compound & symmetry & method & result \\
\hline
monoclinic La8Zn2In & C2/m & DFT (r2SCAN) & interband ε_2 at 0.5 eV 98; interband ε_2 at 0.75 eV 68; interband ε_2 at 1 eV 53; interband ε_2 at 1.25 eV 43; interband ε_2 at 1.5 eV 33; interband ε_2 at 2 eV 22 \\
SrNiPdIn5 & Imm2 & DFT (r2SCAN) & interband ε_2 at 0.5 eV 37; interband ε_2 at 0.75 eV 42; interband ε_2 at 1 eV 53; interband ε_2 at 1.25 eV 43; interband ε_2 at 1.5 eV 30; interband ε_2 at 2 eV 20 \\
trigonal ScZr3C2S2 & P3m1 & DFT (r2SCAN) & interband ε_2 at 3 eV 9.3; interband ε_2 at 5 eV 7.9 \\
tetragonal PrZn11 & I41/amd & DFT (r2SCAN) & interband ε_2 at 0.5 eV 64; interband ε_2 at 0.75 eV 54; interband ε_2 at 1 eV 40; interband ε_2 at 1.25 eV 37; interband ε_2 at 1.5 eV 43; interband ε_2 at 2 eV 46 \\
orthorhombic Cu2AgZn & Cmcm & DFT (r2SCAN) & interband ε_2 at 3 eV 5.4; interband ε_2 at 5 eV 4.4 \\
Ca3Pd2Au7 & R-3m & DFT (r2SCAN) & interband ε_2 at 3 eV 7.4; interband ε_2 at 5 eV 4.5 \\
monoclinic Y3Pd7Ga4 & C2/m & DFT (r2SCAN) & interband ε_2 at 0.5 eV 86; interband ε_2 at 0.75 eV 59; interband ε_2 at 1 eV 37; interband ε_2 at 1.25 eV 29; interband ε_2 at 1.5 eV 25; interband ε_2 at 2 eV 18 \\
tetragonal Ta2Nb5Ir & I4/mmm & DFT (r2SCAN) & interband ε_2 at 3 eV 18; interband ε_2 at 5 eV 17 \\
tetragonal YPd14Sb & P4/mmm & DFT (r2SCAN) & interband ε_2 at 3 eV 11; interband ε_2 at 5 eV 6.1 \\
Ru3CuAl4 & Pmmm & DFT (r2SCAN) & interband ε_2 at 3 eV 9.8; interband ε_2 at 5 eV 7.6 \\
cubic LaYPdAu & F-43m & DFT (r2SCAN) & interband ε_2 at 0.5 eV 56; interband ε_2 at 0.75 eV 22; interband ε_2 at 1 eV 14; interband ε_2 at 1.25 eV 11; interband ε_2 at 1.5 eV 7.5; interband ε_2 at 2 eV 8.7 \\
tetragonal Mg3Sb & I4/mmm & DFT (r2SCAN) & interband ε_2 at 0.5 eV 53; interband ε_2 at 0.75 eV 37; interband ε_2 at 1 eV 24; interband ε_2 at 1.25 eV 32; interband ε_2 at 1.5 eV 40; interband ε_2 at 2 eV 25 \\
orthorhombic YAg2Sn & Pmmn & DFT (r2SCAN) & interband ε_2 at 0.5 eV 23; interband ε_2 at 0.75 eV 29; interband ε_2 at 1 eV 39; interband ε_2 at 1.25 eV 32; interband ε_2 at 1.5 eV 24; interband ε_2 at 2 eV 18 \\
monoclinic SbTe5 & P2/m & r2SCAN+rVV10 & interband ε_2 at 3 eV 6.6; interband ε_2 at 5 eV 1.9 \\
hexagonal BaY2Si6 & P6/mmm & DFT (r2SCAN) & interband ε_2 at 3 eV 7.3; interband ε_2 at 5 eV 8.8 \\
orthorhombic Mg2ZrPd2 & Cmmm & DFT (r2SCAN) & interband ε_2 at 0.5 eV 49; interband ε_2 at 0.75 eV 33; interband ε_2 at 1 eV 34; interband ε_2 at 1.25 eV 26; interband ε_2 at 1.5 eV 17; interband ε_2 at 2 eV 11 \\
Sc2ZrIr2 & P-3m1 & DFT (r2SCAN) & interband ε_2 at 3 eV 12; interband ε_2 at 5 eV 13 \\
Ti4RhC2S & P-6m2 & DFT (r2SCAN) & interband ε_2 at 3 eV 16; interband ε_2 at 5 eV 11 \\
tetragonal Sc4Mg3Co & P4/mmm & DFT (r2SCAN) & interband ε_2 at 0.5 eV 50; interband ε_2 at 0.75 eV 42; interband ε_2 at 1 eV 32; interband ε_2 at 1.25 eV 25; interband ε_2 at 1.5 eV 18; interband ε_2 at 2 eV 14 \\
La8PdAg2 & C2/m & DFT (r2SCAN) & interband ε_2 at 3 eV 8.7; interband ε_2 at 5 eV 4.3 \\
TiPd2Al3 & P4/mmm & DFT (r2SCAN) & interband ε_2 at 0.5 eV 54; interband ε_2 at 0.75 eV 47; interband ε_2 at 1 eV 36; interband ε_2 at 1.25 eV 27; interband ε_2 at 1.5 eV 29; interband ε_2 at 2 eV 16 \\
MnCuGaAl & Pmmm & DFT (r2SCAN) & interband ε_2 at 3 eV 12; interband ε_2 at 5 eV 12 \\
tetragonal Fe4Pd5Pt & P4/mmm & DFT (r2SCAN) & interband ε_2 at 3 eV 12; interband ε_2 at 5 eV 5.7 \\
Li4EuN2 & I41/amd & DFT (r2SCAN) & interband ε_2 at 0.5 eV 7.8; interband ε_2 at 0.75 eV 5.9; interband ε_2 at 1 eV 4.4; interband ε_2 at 1.25 eV 5.6; interband ε_2 at 1.5 eV 4.0; interband ε_2 at 2 eV 3.0 \\